Calculated properties

When NiSi₂Zr [#31] ((001) in-plane biaxial strain of +1%) is calculated with DFT-PBEsol, the cell parameter a is 3.887 Å, the lattice parameter b is 5.701 Å, the unit cell dimension c is 5.138 Å, the ρ is 6.011 g cm⁻³, the average nearest-neighbor distance is 2.456 Å and the distance from zirconium to the closest atom in its first coordination shell is 2.682 Å.
When FeTaO4 [C2/m] is calculated with DFT (LDA) (remark: doubtful: it includes the strain energy of another functional's geometry), the formation energy is -2.39 eV per atom.
When CoHo₂Ni₂Rh [#62] is calculated with DFT-PBE, the formation energy is -0.38 eV per atom.
When Al₄Pt [#68] is calculated with rVV10, the density of states within about 0.2 eV of the Fermi energy is 0.371 states/eV per atom.
We ran HSE06@PBE on Hg₂MgSe₆Zn₃ [#8] and found that its computed band-gap energy is 1.47 eV.
When NiAs-type BiNi (uniaxial strain ε = -1% along [0001]) is calculated with r2SCAN+SOC, the average volume per atom is 19.2 A^3/atom.
We ran DFT-PBEsol on C₂N₂NbW₃ [#25] ((001) in-plane biaxial strain of -2%) and found that its average volume per atom is 10.1 A^3/atom.
We ran DFT-PBE on Al₂As₅Ga₃ [#160] and found that its average volume per atom is 23.7 A^3/atom.